{"compound": "orthorhombic Gd2GeSi", "space_group": "#38", "system": "(001) biaxial strain, ε = +1.6%", "method": "PET-OMat-S (machine-learned potential)", "energy difference ΔE with respect to the unstrained lattice [meV atom⁻¹]": 6.253, "average in-plane stress (tensile positive) [GPa]": 2.554}
{"compound": "LiVF3", "space_group": "R-3", "method": "mBJ", "computed direct band gap [eV]": 4.876}
{"compound": "hexagonal In4O4SeS", "space_group": "#187", "system": "(0001) biaxial strain, ε = -1%", "method": "r²SCAN", "εzz (z normal to the (0001) plane) [%]": 0.948}
{"compound": "trigonal MgCdZnSe3", "space_group": "#156", "method": "WC", "atomic volume [Å³/atom]": 26.0}
{"compound": "InGaSeTe", "space_group": "Cm", "system": "-1% biaxial strain in the (100) plane", "method": "MACE-MPA-0 (machine-learned potential)", "energy difference ΔE with respect to the unstrained lattice [meV atom⁻¹]": 1.556, "average in-plane stress (tensile positive) [GPa]": -0.972}
{"compound": "rhombohedral Lu2S3", "space_group": "#167", "system": "uniaxial strain ε = -1% along [11-20]", "method": "GGA-PBEsol", "mean lateral strain ε_lat [%]": 0.370}
{"compound": "monoclinic ScInN2", "space_group": "#12", "system": "(001) biaxial strain, ε = -1.6%", "method": "GGA-PBEsol", "longest Sc–neighbour distance in the first coordination sphere [Å]": 2.304, "εzz (z normal to the (001) plane) [%]": 1.040}
{"compound": "HfZrS4", "system": "sheet, +1.5% biaxial strain in its plane", "method": "PBE0@PBE", "computed bandgap [eV]": 3.11}